Simulation summary

r2SCAN gives the neutral ruthenium vacancy in RuCu5 (C2/m) (simulation box of 30 atoms) a DOS near EF (about ±0.4 eV) of 0.555 states/eV per atom.

HSE06 gives Au substituting for Pd (12-fold site) in LaPd8Cu4 (C2/m) (1 in 16) a DOS near EF (about ±0.4 eV) of 0.277 states/eV per atom.

HSE06 predicts that the neutral barium vacancy in Ba2Au4AgSi3 (P-4m2) (simulation box of 30 atoms) has a DOS near EF (about ±0.4 eV) of 0.353 states/eV per atom.

MS-PBEl gives the neutral magnesium vacancy in MgPt4PdSb (P4/mmm) (simulation box of 28 atoms) a DOS near EF (about ±0.4 eV) of 0.568 states/eV per atom.

HISS predicts that CaGa2Sn (Pnma) has a DOS near EF (about ±0.4 eV) of 0.199 states/eV per atom.

r2SCAN predicts that a potassium substitutional on barium (site 1 of 2) in Ba3YHf2O9 (P-3m1) (16.7% K-doped) has a DOS near EF (about ±0.4 eV) of 0.759 states/eV per atom.

vdW-DF3-opt1 gives IrO2 (Pa-3) a DOS near EF (about ±0.4 eV) of 0.617 states/eV per atom.

HSE06 predicts that the neutral ruthenium self-interstitial in RuNiAl12 (Amm2) (simulation box of 28 atoms) has a DOS near EF (about ±0.4 eV) of 0.313 states/eV per atom.

vdW-DF3-opt1 predicts that SrGe3 (I4/mmm) has a DOS near EF (about ±0.4 eV) of 0.428 states/eV per atom.

r2SCAN gives a gallium substitutional on zinc in cubic antiperovskite Fe3ZnC (substituted fraction x = 1/8) a DOS near EF (about ±0.4 eV) of 0.792 states/eV per atom, a spin polarisation in the vicinity of the Fermi level of -58.49 %, a total magnetic moment per cell of 55.99 Bohr magnetons and a largest atomic spin magnetic moment of 2.421 Bohr magnetons.

PBEsol predicts that a platinum substitutional on rhodium (site 1 of 3) in La2Rh5B4 (Fmmm) (substituted fraction x = 1/15) has a DOS near EF (about ±0.4 eV) of 0.385 states/eV per atom.

mBEEF gives an iridium substitutional on platinum (site 2 of 2) in FePt3 (P4/mmm) (substituted fraction x = 1/24) a DOS near EF (about ±0.4 eV) of 0.720 states/eV per atom, a spin polarisation in the vicinity of the Fermi level of 2.84 %, a total magnetic moment per cell of 0.225 Bohr magnetons and a largest atomic spin magnetic moment of 3.590 Bohr magnetons.